Simulation summary

| compound | space group | case | method | remark | highest-frequency Γ mode without LO–TO splitting [1/cm] |
|---|---|---|---|---|---|
| ZnSnPAs | Pmm2, No. 25 | +0.5% uniaxial strain along [010] | PET-OMat-S (machine-learned potential) | without LO-TO splitting | 300 |